First-principles data

CaO2 (calcium peroxide) in Pa-3, no spin by DFT-PBE -> density 2.94 g/cc, cohesive energy 4.65 eV atom⁻¹ [experiment: CaO2 (I4/mmm): density 3.23 g/cm³]
CsLu3As2Se2 in R-3m by r2SCAN+rVV10 -> density 7.58 g/cc, signed distance to the hull of all other phases (positive above) 12 meV per atom, cohesive energy 5.09 eV atom⁻¹
RbAgHgTe2 in I-4m2 by r2SCAN+rVV10 -> density 6.83 g/cc, signed distance to the hull of all other phases (positive above) 21 meV per atom, cohesive energy 2.47 eV atom⁻¹
Rb2MnO4 (rubidium manganate) in C2/m by r2SCAN+U -> density 3.69 g/cc, signed distance to the hull of all other phases (positive above) 23 meV per atom